silver tin bismuth antimonide Ag12Sn2BiSb [I4/mmm, #139]
functional: GGA-PBEsol
density of states N(E) averaged over approximately EF ± 0.4 eV: 0.278 states/eV per atom

NbMo3Se6Te2 [P3m1, #156]
functional: LDA
remark: doubtful: the average over energy may be far from the value at the Fermi level itself, and can even change the other way
density of states N(E) averaged over approximately EF ± 0.4 eV: 0.247 states/eV per atom

K2ZrPoO6 [P4/mmm, #123], ordered, space group P4/mmm, 33% unlike pairs
functional: r²SCAN
density of states N(E) averaged over approximately EF ± 0.4 eV: 0.301 states/eV per atom
energy per atom referenced to the Fm-3m atomic arrangement: 76.06 meV/atom

zirconium carbide ZrC12 [Fm-3m, #225], fixed ZrB12 cell
functional: HSE
density of states N(E) averaged over approximately EF ± 0.4 eV: 0.369 states/eV per atom

C6H8N8S8 [C2/m, #12], at 3 GPa
functional: r2SCAN-L
density of states N(E) averaged over approximately EF ± 0.4 eV: 0.123 states/eV per atom

Ti5MoFe6 intermetallic [Immm, #71], ε = +3.6% along [100], all other strain components zero
functional: GGA-PBEsol
density of states N(E) averaged over approximately EF ± 0.4 eV: 0.846 states/eV per atom
DOS spin polarization near EF: 34.76 %
maximum site-projected spin moment: 0.625 μB
longitudinal stress in uniaxial tension (+) or compression (−): 10.32 GPa

Ti2Ir intermetallic [Fd-3m, #227], +2.4% (111) biaxial strain
functional: GGA-PBEsol
density of states N(E) averaged over approximately EF ± 0.4 eV: 1.251 states/eV per atom
E_strained − E_unstrained: 11.03 meV/atom
⟨σ∥⟩ (tension positive): 4.871 GPa

NbMo2SiC4 [P3m1, #156], ordered, space group P3m1, 30% unlike pairs
functional: r²SCAN
remark: doubtful
density of states N(E) averaged over approximately EF ± 0.4 eV: 0.498 states/eV per atom
energy measured from that of the P3m1 ordering with an unlike-pair fraction of 20%: 14.02 meV/atom

VAg8 [I4/mmm], no spin
functional: LDA
density of states N(E) averaged over approximately EF ± 0.4 eV: 0.947 states/eV per atom

BaPt4O8 [R-3m]
functional: PBEsol+SOC
remark: doubtful: a missing or small moment may come from starting with too little spin, or none
density of states N(E) averaged over approximately EF ± 0.4 eV: 0.680 states/eV per atom

Zr2IrCo intermetallic [R-3m, #166], sheared by +0.75% between the [110] and [001] axes
functional: GGA-PBEsol
density of states N(E) averaged over approximately EF ± 0.4 eV: 0.754 states/eV per atom
maximum site-projected spin moment: 1.127 μB
E_strained − E_unstrained: 0.182 meV/atom
τ_shear: 0.433 GPa

ordered W0.5Mo0.5P1.25As0.75 [Cm, #8], at 1.5 GPa
functional: optB88-vdW
density of states N(E) averaged over approximately EF ± 0.4 eV: 0.220 states/eV per atom

ordered BaMg2Zn0.5Cd0.5Au [P4mm, #99]
functional: r²SCAN
remark: doubtful
density of states N(E) averaged over approximately EF ± 0.4 eV: 0.563 states/eV per atom

CoAuCuBi3 intermetallic [P-3m1, #164], -2.4% (11-20) biaxial strain
functional: GGA-PBEsol
density of states N(E) averaged over approximately EF ± 0.4 eV: 0.649 states/eV per atom
E_strained − E_unstrained: 9.443 meV/atom
⟨σ∥⟩ (tension positive): -3.054 GPa

TaAs [Cmcm]
functional: r²SCAN
density of states N(E) averaged over approximately EF ± 0.4 eV: 0.446 states/eV per atom
G_VRH: 97.09 GPa
isotropic Young's modulus in the Voigt–Reuss–Hill (VRH) scheme: 247.2 GPa
polycrystalline Poisson's ratio ν (Hill average): 0.273
longitudinal wave velocity of the polycrystalline aggregate: 4.986 km s⁻¹
shear sound speed (polycrystalline): 2.786 km s⁻¹

VSn2S4Se2 [Cm, #8], ferromagnetically ordered
functional: LDA
density of states N(E) averaged over approximately EF ± 0.4 eV: 0.474 states/eV per atom
DOS spin polarization near EF: 34.44 %
maximum site-projected spin moment: 0.688 μB